First-principles data

* Ru(0001)-(2×2) with 0.25 ML of O in hcp sites, surface Ru atom (bonded to 9 Ru, and to C of the adsorbate; 1.2 Å below the adsorbate-free surface's top heavy atom; one of 3 alike) beside reacted hexafluorobutadiene (split into F (on Ru) and C4F5 (on O and Ru)), surface coverage 0.99 nm⁻²: PBEsol ΔSCF on r2SCAN+rVV10 geometries (remark: its lab check passed, but had no case like this; other products may be lower) ruthenium 3d5/2 electron binding energy below the Fermi level after calibration against a single experimental peak 279.85 eV, XPS chemical shift of Ru 3d5/2 from the substrate component -0.14 eV